DFT results

Calculations on BaBr6K2Mn (P21/c, #14) with r2SCAN+U+rVV10 yield an absolute difference between majority- and minority-spin VBM energies of 0.49 eV and an opposite-spin conduction band edge above the CBM of 0.09 eV.
With r2SCAN+U, we obtain for Li4Mn3NiO16P4 (Pm, #6) an absolute difference between majority- and minority-spin VBM energies of 0.25 eV and an opposite-spin conduction band edge above the CBM of 1.33 eV.
With r2SCAN+U, we obtain for FeNa2O6Te (R3, #146) an absolute difference between majority- and minority-spin VBM energies of 0.94 eV and an opposite-spin conduction band edge above the CBM of 1.27 eV.
With r2SCAN+U, we obtain for KScNpCl6 (C2/c) an absolute difference between majority- and minority-spin VBM energies of 4.51 eV and an opposite-spin conduction band edge above the CBM of 0.48 eV.
Calculations on C24H22CuN4O8 (P-1) with r2SCAN+rVV10 yield an absolute difference between majority- and minority-spin VBM energies of 0.38 eV and an opposite-spin conduction band edge above the CBM of 0.93 eV.
Calculations on C6H18Cl2CoN18O4 (P1, #1) with r2SCAN+rVV10 yield an absolute difference between majority- and minority-spin VBM energies of 0.62 eV and an opposite-spin conduction band edge above the CBM of 1.04 eV.
Calculations on CsRb2PuBr6 (P21/c) with r2SCAN+U yield an absolute difference between majority- and minority-spin VBM energies of 1.12 eV and an opposite-spin conduction band edge above the CBM of 1.71 eV.
Calculations on CoLi8O6 (P63cm, #185) with r2SCAN+U yield an absolute difference between majority- and minority-spin VBM energies of 0.01 eV and an opposite-spin conduction band edge above the CBM of 3.71 eV.
Calculations on Fe3Mn2NiO24P6 (P1, #1) with r2SCAN+U yield an absolute difference between majority- and minority-spin VBM energies of 0.18 eV and an opposite-spin conduction band edge above the CBM of 2.32 eV.
With r2SCAN+rVV10, we obtain for C26H18Br4CuN4O2 (P-1, #2) an absolute difference between majority- and minority-spin VBM energies of 0.01 eV and an opposite-spin conduction band edge above the CBM of 1.79 eV.
With r2SCAN+U, we obtain for H2MnNpO6 (P-1, #2) an absolute difference between majority- and minority-spin VBM energies of 0.68 eV and an opposite-spin conduction band edge above the CBM of 0.13 eV.
With r2SCAN+U, we obtain for FeV3(PO4)6 (R3) an absolute difference between majority- and minority-spin VBM energies of 0.10 eV and an opposite-spin conduction band edge above the CBM of 0.03 eV.
With r2SCAN+U, we obtain for Ag2BaBr8Np (P-1, #2) an absolute difference between majority- and minority-spin VBM energies of 0.00 eV and an opposite-spin conduction band edge above the CBM of 0.83 eV.
Calculations on O12TcY6 (R-3, #148) with r²SCAN yield an absolute difference between majority- and minority-spin VBM energies of 1.11 eV and an opposite-spin conduction band edge above the CBM of 0.41 eV.
With r2SCAN+U, we obtain for Mn2NbNi3O24P6 (P1, #1) an absolute difference between majority- and minority-spin VBM energies of 0.10 eV and an opposite-spin conduction band edge above the CBM of 2.66 eV.
Calculations on CdF7MoTl (Cmcm, #63) with r2SCAN+U yield an absolute difference between majority- and minority-spin VBM energies of 1.58 eV and an opposite-spin conduction band edge above the CBM of 0.61 eV.
Calculations on BaCe2MnS5 (I4/mcm) with r²SCAN yield an absolute difference between majority- and minority-spin VBM energies of 0.87 eV and an opposite-spin conduction band edge above the CBM of 0.31 eV.
With r2SCAN+U, we obtain for FeO8Se2Sr (P-1, #2) an absolute difference between majority- and minority-spin VBM energies of 1.32 eV and an opposite-spin conduction band edge above the CBM of 0.15 eV.
Calculations on C8H12CoN2O4S (Pmc21, #26) with r2SCAN+rVV10 yield an absolute difference between majority- and minority-spin VBM energies of 0.61 eV and an opposite-spin conduction band edge above the CBM of 1.51 eV.
With r²SCAN, we obtain for Na2Cr2TaSe6 (C2/m) an absolute difference between majority- and minority-spin VBM energies of 0.88 eV and an opposite-spin conduction band edge above the CBM of 0.07 eV.
Calculations on CaIrLa2O6 (P21/c, #14) with r²SCAN yield an absolute difference between majority- and minority-spin VBM energies of 0.17 eV and an opposite-spin conduction band edge above the CBM of 2.46 eV.
Calculations on Pr2S5U (Pnma, #62) with r²SCAN yield an absolute difference between majority- and minority-spin VBM energies of 1.06 eV and an opposite-spin conduction band edge above the CBM of 0.31 eV.
With r²SCAN, we obtain for CuF6LiRu (Pc, #7) an absolute difference between majority- and minority-spin VBM energies of 0.61 eV and an opposite-spin conduction band edge above the CBM of 1.79 eV.
With r2SCAN+U, we obtain for CoF8Y2 (C2/m, #12) an absolute difference between majority- and minority-spin VBM energies of 0.86 eV and an opposite-spin conduction band edge above the CBM of 1.54 eV.